First-principles data

r²SCAN on r²SCAN+rVV10 geometries predicts that the reaction Si-O + NH3 → Si-NH2 + H-O of one molecule with one Si-O bond in Si$_{40}$O$_{40}$N$_{18}$C$_{10}$H$_{14}$ model of amorphous SiOCN with 11 at.% hydrogen (at a representative 1.63 Å Si–O bond, attacked Si coordinated by 1 O, 2 N and 1 C, leaving O by 2 Si, Si–O–Si angle 114°) (remark: the same calculation in r2SCAN+rVV10 missed its lab check on reaction energies; the glass is a bond-switching model) has a reaction energy ΔE referenced to the isolated molecule and the bare glass, negative if favorable of 1.97 eV.

optB88-vdW//rev-vdW-DF2 gives the dissociation of adsorbed CH$_2$CCH into adsorbed CH$_2$C and CH on Ni/Si-terminated NiSi(010) (lattice parameters b < a < c) (remark: not checked against measurements) a reaction energy for separately adsorbed reactants and products of 0.04 eV.

PBE0-D3(BJ) on r²SCAN+rVV10 geometries gives the reaction Si-CH3 + HF → Si-F + CH4 of one molecule with one Si-CH3 bond in organosilicate glass (SiCOH) with CH3/Si = 1 (Si$_{22}$C$_{22}$O$_{33}$H$_{66}$ model) (minimum over the sampled bonds of this type) (remark: the same calculation in r2SCAN+rVV10 missed its lab check on reaction energies; the glass is a bond-switching model) a reaction energy (relative to the gas-phase molecule and pristine glass, by-product in the gas phase, negative if exothermic) of -1.55 eV.

r²SCAN+rVV10 predicts that the reaction [CH3S]* + Ru(EtCp)2 → EtCp* + [CH3S]Ru(EtCp) (Ru(EtCp)2 = bis(ethylcyclopentadienyl)ruthenium) at a full inhibitor layer of methanethiol (bound by MeSH → CH3S* + ½ H2; 6.3 per nm²) on clean ruthenium (0001) surface (supercell area of 1.57 nm²) (remark: not checked against measurements) has an overall reaction energy, separated reactants to separated products of 3.49 eV.

r²SCAN+rVV10 gives the reaction [C2H3O2]* + Ru(tmm)(CO)3 → [C2H3O2]Ru(tmm)(CO)2* + CO (Ru(tmm)(CO)3 = tricarbonyl(trimethylenemethane)ruthenium) at a full inhibitor layer of acetic acid (bound by AcOH + OH* → C2H3O2* + H2O; 3.4 per nm²) on amorphous WO3 with 4.1 OH per nm² (a model of tungsten's native oxide) (1.46 nm² cell) (remark: not checked against measurements; one patch of a glass that a learned potential made) a reaction energy before product desorption, relative to the separated reactants of 0.78 eV and an overall reaction energy, separated reactants to separated products of 0.93 eV.

r²SCAN+rVV10 predicts that the reaction Si-O + HF → Si-F + H-O of one molecule with one Si-O bond in a-Zn$_2$SiO$_4$ (scission of one typical 1.61 Å bond, first shell of attacked Si: 4 O, of departing O: 1 Si + 2 Zn, O-centered angles involving this bond 130° and 139°) (remark: this method missed its lab check on reaction energies; a learned potential made the glass; other bonds change too; the search is unsure in glasses with a metal; the molecule splits at another bond first; the attacked bond doesn't fully break) has a reaction energy ΔE referenced to the isolated molecule and the bare glass, negative if favorable of -0.31 eV.

optB88-vdW//rev-vdW-DF2 predicts that the surface reaction CH$_2$CHCH(CH$_2$)O_ads → CH$_2$CHCHCH$_2$_ads + O_ads on single-crystal Mo(110) (remark: not checked against measurements) has a reaction energy for separately adsorbed reactants and products of -1.87 eV.

optB88-vdW//r²SCAN+rVV10 predicts that the reaction Et2S2 → C2H5S* + C2H5S* (Et2S2 = diethyl disulfide) on bare TiN(100) slab (supercell area of 1.16 nm²) (remark: not checked against measurements) has a ΔE$_{rxn}$ (separated reactants → adsorbed products, surface annealed) of -2.82 eV.